1. PtZr2S3Se3 (space group P3m1, trigonal): HSE06+D3(BJ) bulk modulus K 51 GPa
2. TaRu2Ti (space group Fm-3m, cubic): DFT-PBEsol bulk modulus K 255 GPa
3. MgYZnGa (space group F-43m, cubic): DFT-PBEsol bulk modulus K 65 GPa
4. Ca2Ir2AlSi (space group P4mm): PET-MAD-S 1.6 (machine-learned potential) bulk modulus K 57 GPa
5. SrCaZr2O6 (space group Imm2, orthorhombic): rigid-ion Morse (force field) bulk modulus K 174 GPa
6. SrYZn (space group P4/nmm): MACE-MPA-0 (machine-learned potential) bulk modulus K 27 GPa
7. Al5As2Sb3 (space group R3m): DFT-PBEsol bulk modulus K 59 GPa
8. LaAg2InO4 (space group P-3m1, trigonal): DFT-PBEsol bulk modulus K 105 GPa